DFT results

At the r2SCAN on r2SCAN+rVV10 geometries level, reacted Ti(NMe2)4 (turned into C8H25N4Ti (with H from the slab, on O)) on (0001) surface of β-Si₃N₄ with OH and NH coverages of 6.0 and 6.0 nm⁻² (θ = 0.67 nm⁻²) (remark: the surface is metastable, as it has a lower form; other products may be lower) shows a ΔE_vac (adsorbate-covered minus adsorbate-free surface) of -0.81 eV. According to r2SCAN on r2SCAN+rVV10 geometries, the adsorbed product of the step NH3 → NH2* + H* (NH3 dissociates at a bond to H) on bare Ge(100), with buckled dimers (p(2×2)) (coverage 0.78 per nm²) (remark: the product may have lower forms) has a ΔE_vac (adsorbate-covered minus adsorbate-free surface) of -0.23 eV.